an interstitial H atom near the interface of Al2O3 with Al0.25Ga0.75N(0001) (4.6 Å from interface 2 into the amorphous Al2O3, N-polar (000-1) Al0.25Ga0.75N/Al2O3, 1 O neighbours in charge state +1, 1 Al in charge state -1, Fermi level at the valence-band maximum of Al0.25Ga0.75N, referenced to H2 molecules) was studied in r2SCAN meta-GGA (remark: one site in one model; not checked against measurements), where its ΔH_f (q = 0) equals 2.33 eV and its ΔH_f (q = -1) equals 3.25 eV. Within rev-vdW-DF2, Si/Ti-terminated Ti5Si3(0001) with adsorbed SiH (remark: this method missed its lab check; the program warned about an electronic state) is found to have a formation energy with SiH4(g) and H2(g) as reference states of -0.92 eV. a Ge vacancy near the interface of SiO2 on Si0.5Ge0.5(001) strained to Si (9.1 Å into the Si0.5Ge0.5 from interface 2, at a site bonded to 2 Ge + 2 Si, Fermi level at the VBM of Si0.5Ge0.5, against Ge) was studied in r2SCAN meta-GGA (remark: one site in one model; not converged with the cell's size; not checked against measurements), where its ΔH_f (q = -1) equals 3.22 eV. COOH adsorbed on the Mo(321) surface precovered with 10.8 × 10^14 F atoms/cm² (slab area 1.11 × 10⁻¹⁴ cm² per cell) was studied in r2SCAN+rVV10//rev-vdW-DF2 (remark: the same calculation in rev-vdW-DF2 missed its lab check on clean surfaces; the layer rearranges into a higher form than its reference, and a lower one may exist), where its formation energy relative to H2O(g), CH4(g) and H2(g) equals 1.68 eV and its ΔE_ads relative to the clean surface (positive = weaker adsorption) equals 1.27 eV. Within HISS, the V_O+H complex in a-InWO with In:W = 14:1 (site-averaged, Fermi level at the conduction band minimum (n-type limit), ½O2 and ½H2 references) (remark: a learned potential made the glass; not checked against measurements; single trapped electrons weren't searched, and may be lower in hybrids) is found to have a charged-state formation energy (q = +1) of 3.25 eV. Within optB88-vdW//rev-vdW-DF2, H/RhAl(110) (Al/Rh termination, Cl precoverage 3.0 nm⁻²) (slab area 1.01 × 10⁻¹⁴ cm² per cell) (remark: the same calculation in rev-vdW-DF2 missed its lab check on clean surfaces) is found to have an E_form (ref. H2(g)) of -0.46 eV and a ΔE_ads relative to the clean surface (positive = weaker adsorption) of -0.03 eV. H_i close to the Si(001)–Si2N2O boundary (0.4 Å into the amorphous Si2N2O from interface 2, bonded to 1 N at charge +1, bonded to 1 N at charge -1, Fermi level at the VBM of Si, against H2 molecules) was studied in r2SCAN meta-GGA (remark: one site in one model; the H stays a proton, with its electrons on the stack's own atoms; not checked against measurements), where its ΔH_f (q = 0) equals 0.63 eV and its ΔH_f (q = -1) equals 1.30 eV. Al(hfac) adsorbed on Al-terminated θ-CuAl2(001) precovered with 8.2 F per nm² (1.83 nm² cell, hfac: hexafluoroacetylacetonate) was studied in RPBE//rev-vdW-DF2 (remark: the same calculation in rev-vdW-DF2 missed its lab check on clean surfaces; the surface itself rearranges; may include a further rebuilding of the surface), where its formation energy E_f with respect to solid aluminum and gaseous H2O, CH4, HF and H2 equals 10.46 eV and its ΔE_ads relative to the clean surface (positive = weaker adsorption) equals 0.32 eV. Within optB88-vdW//rev-vdW-DF2, CH3C(O)2CHC(CH)O/Ir(100) (remark: the same calculation in rev-vdW-DF2 missed its lab check) is found to have a formation energy relative to CH4(g), H2O(g) and H2(g) of 4.73 eV. Within r2SCAN meta-GGA, interstitial O in amorphous InGaZnO4 of low density (5.53 g/cm³) (at a site where it rests at charge 0 as a peroxide ion, with O bonded to Zn at 1.98 Å, In at 2.17 Å, and O bonded to Ga at 1.99 Å, Zn at 2.05 Å, In at 2.57 Å, Fermi level at the conduction band minimum, against ½O2) (remark: a learned potential made the glass; not checked against measurements, and a related check on crystals missed; one site in one model) is found to have a charged-state formation energy (q = -2) of -0.73 eV. Within r2SCAN+rVV10, a W vacancy near the interface of amorphous Al2O3 on monolayer WSe2 (3.2 Å into the monolayer WSe2 from interface 2, at a site bonded to 6 Se, Fermi level at the VBM of monolayer WSe2, against bcc W) (remark: one site in one model; includes a wider rearrangement of the stack; the carrier is trapped on other atoms nearby; not converged with the cell's size; not checked against measurements) is found to have a ΔH_f (q = -4) of 9.20 eV. interstitial chlorine in amorphous gallium zinc oxide (Ga:Zn = 2:1) (relative to ½Cl2 with E_F at the conduction band minimum, for a site whose q = -1 configuration is chloride, Cl bridging Zn at 2.25 Å and Ga at 2.55 Å) was studied in HSE06 hybrid DFT (remark: a learned potential made the glass; not checked against measurements; one site in one model; includes a lasting rearrangement of the glass), where its charged-state formation energy (q = -1) equals -1.20 eV. a Si vacancy near the interface between SiO2 and relaxed Si0.25Ge0.75(001) (z = 2.4 Å into Si0.25Ge0.75 from interface 1, NN: 2 Ge + 2 Si, E_F = Si0.25Ge0.75 VBM, against Si) was studied in r2SCAN meta-GGA (remark: one site in one model; includes a wider rearrangement of the stack; not converged with the cell's size; not checked against measurements), where its ΔH_f (q = -2) equals 3.37 eV. Al on In's site near the interface of amorphous Al2O3 on amorphous In3GaZn2O8 (0.1 Å into the amorphous Al2O3 from interface 1, at a site bonded to 5 O, Fermi level at the VBM of amorphous In3GaZn2O8, against fcc Al and tetragonal In) was studied in r2SCAN meta-GGA (remark: one site in one model; not checked against measurements), where its ΔH_f (q = +2) equals -3.38 eV, its ΔH_f (q = +1) equals -3.30 eV and its ΔH_f (q = 0) equals -3.29 eV. Al(CH3)2 adsorbed on Al/Sc-terminated Al3Sc(111) precovered with 3.0 (Cp) per nm² (2.03 nm² cell) was studied in RPBE//rev-vdW-DF2 (remark: the same calculation in rev-vdW-DF2 missed its lab check on clean surfaces; the surface itself rearranges; may include a further rebuilding of the surface), where its formation energy w.r.t. Al(s) + CH4(g) + H2(g) equals 1.58 eV. Within HSE06 hybrid DFT, F on O's site in amorphous In-Ga-Zn oxide (In:Ga:Zn = 2:1:2) (at an O site originally bonded to Zn at 2.00 Å, Zn at 2.10 Å, In at 2.15 Å, In at 2.18 Å, Fermi level at the conduction band minimum, against ½F2 and ½O2) (remark: a learned potential made the glass; not checked against measurements; one site in one model; includes a lasting rearrangement of the glass) is found to have a charged-state formation energy (q = -1) of 1.75 eV. Within RPBE//rev-vdW-DF2, Hf(HCl)CpNCl2 adsorbed on Hf/N-terminated HfN(100) (remark: the same calculation in rev-vdW-DF2 missed its lab check; an adsorbate's ring lies on the surface, and has nearly left its metal; some starts fell apart, so it may be short-lived) is found to have a formation energy E_f with respect to solid hafnium and gaseous CH4, HCl, NH3 and H2 of 1.29 eV. Within HISS, substitutional Si on an Al site near the amorphous Al2O3/amorphous SiO2 interface (0.1 Å into the amorphous Al2O3 from interface 2, at a site bonded to 4 O, Fermi level at the VBM of amorphous Al2O3, against Si and fcc Al) (remark: one site in one model; includes a wider rearrangement of the stack; not converged with the cell's size; a hybrid's energy for a metal is a doubtful reference; not checked against measurements) is found to have a ΔH_f (q = -1) of 7.60 eV. Within rev-vdW-DF2, atomic H adsorbed on Si-terminated C54-TiSi2(111) precovered with 5.9 I per nm² (slab area 1.36 × 10⁻¹⁴ cm² per cell) (remark: this method missed its lab check on clean surfaces; the surface itself rearranges; the layer has a lower arrangement that the search missed) is found to have an E_form (ref. H2(g)) of -0.24 eV and a ΔE_ads relative to the clean surface (positive = weaker adsorption) of 0.02 eV. Within HSE06 hybrid DFT, V_Ga near the interface of SiO2 on polar GaN surfaces (GaN side of interface 1, 5.9 Å in, Ga-face GaN(0001) in contact with SiO2, bonded to 4 N, E_F at VBM of GaN, against α-Ga) (remark: one site in one model; the defect moves or rebonds away from this site; not converged with the cell's size; an unsure charge correction; a hybrid's energy for a metal is a doubtful reference; not checked against measurements) is found to have a ΔH_f (q = +4) of 5.09 eV and a ΔH_f (q = +3) of 5.26 eV. atomic H adsorbed on Rh(211) precovered with 2.8 CH2CHCH2 per nm² (1.07 nm² cell) was studied in r2SCAN+rVV10//rev-vdW-DF2 (remark: the same calculation in rev-vdW-DF2 missed its lab check on clean surfaces; the slab's lower magnetic state isn't used), where its E_form (ref. H2(g)) equals -0.57 eV and its ΔE_ads relative to the clean surface (positive = weaker adsorption) equals 0.11 eV. Within rev-vdW-DF2, SiH3SiHSiH3(ads) on Si-terminated t-MoSi2(112) (Br precoverage = 6.5 nm⁻²) (slab area 1.24 × 10⁻¹⁴ cm² per cell) (remark: this method missed its lab check on clean surfaces; the surface itself rearranges; the layer rearranges into a higher form than its reference, and a lower one may exist; the layer has a lower arrangement that the search missed) is found to have a formation energy with SiH4(g) and H2(g) as reference states of -0.12 eV and a ΔE_ads relative to the clean surface (positive = weaker adsorption) of 0.96 eV. Al(acac)(CH3)* on Al-terminated NiAl(100) (acac: acetylacetonate) was studied in optB88-vdW//rev-vdW-DF2 (remark: the same calculation in rev-vdW-DF2 missed its lab check), where its formation energy referenced to solid Al and gas-phase CH4, H2O and H2 equals 0.60 eV. Within RPBE//rev-vdW-DF2, Cu(CH3CH(CH3)NC(CH2)NCH(CH3)CH3) adsorbed on Al/Cu-terminated η2-CuAl(001) (axes b < c < a) (remark: the same calculation in rev-vdW-DF2 missed its lab check) is found to have a formation energy referenced to solid Cu and gas-phase CH4, NH3 and H2 of 8.73 eV. Within rev-vdW-DF2, CHCHNH/Ni2Al3(10-11) (Al-terminated) (remark: this method missed its lab check) is found to have a formation energy relative to CH4(g), NH3(g) and H2(g) of 0.90 eV. substitutional La at the Si site near the interface between SiO2 and the polar faces of 4H-SiC (3.0 Å into the amorphous SiO2 from interface 2, the C face, (000-1), of 4H-SiC against SiO2, at a site bonded to 1 C + 3 O, Fermi level at the VBM of 4H-SiC, against double hcp La and Si) was studied in HSE06 hybrid DFT (remark: one site in one model; includes a wider rearrangement of the stack; a hybrid's energy for a metal is a doubtful reference; not checked against measurements), where its ΔH_f (q = -1) equals 3.55 eV. one H atom captured in an O vacancy in a-InHfZnO_x (In:Hf:Zn = 3:1:2) (site-averaged, Fermi level at the conduction band minimum (n-type limit), ½O2 and ½H2 references) was studied in HISS (remark: a learned potential made the glass; not checked against measurements; some of its traps are shallow in r2SCAN, and may ionise in a larger cell; at some sites another trap is over 1 eV lower), where its charged-state formation energy (q = -1) equals 4.40 eV. atomic H adsorbed on Si-terminated NbSi2(10-12) precovered with 7.8 CH3O per nm² (1.53 nm² cell) was studied in rev-vdW-DF2 (remark: this method missed its lab check on clean surfaces; the surface itself rearranges), where its E_form (ref. H2(g)) equals -0.13 eV and its ΔE_ads relative to the clean surface (positive = weaker adsorption) equals 0.33 eV. one added water molecule (whole or as two hydroxyls) in amorphous Ga-Zn oxide (Ga:Zn = 5:1) (at a site beside a void where it rests at charge 0 as a whole molecule, with O bonded to Ga at 2.05 Å, Fermi level at the conduction band minimum, against water vapour) was studied in DD-PBE0 (remark: a learned potential made the glass; not checked against measurements, and a related check on crystals missed; without dispersion; one site in one model; includes a lasting rearrangement of the glass), where its charged-state formation energy (q = 0) equals -0.43 eV. Within HSE06 hybrid DFT, H interstitial near the o-HfO2(100)/a-SiO2 interface (6.1 Å into the orthorhombic HfO2 from interface 2, bonded to 1 O at charge +1, bonded to 2 Hf at charge -1, Fermi level at the VBM of orthorhombic HfO2, against H2 molecules) (remark: one site in one model; its depth differs with its charge; not checked against measurements) is found to have a ΔH_f (q = +1) of -2.80 eV. Within optB88-vdW//rev-vdW-DF2, SiH3 adsorbed on Ru/Si-terminated CsCl-type RuSi(110) precovered with 7.2 Cl per nm² (0.97 nm² cell) (remark: the same calculation in rev-vdW-DF2 missed its lab check on clean surfaces) is found to have a formation energy with SiH4(g) and H2(g) as reference states of -0.81 eV and a ΔE_ads relative to the clean surface (positive = weaker adsorption) of 0.39 eV. Within HSE06 hybrid DFT, missing O atom near the interface of a HfSiO4 film on Si(001) (7.1 Å into the amorphous HfSiO4 from interface 1, the upper (001) face of Si against HfSiO4, at a site bonded to 2 Hf + 1 Si, Fermi level at the VBM of Si, against O2 molecules) (remark: one site in one model; not checked against measurements) is found to have a ΔH_f (q = +1) of 5.99 eV and a ΔH_f (q = 0) of 6.14 eV.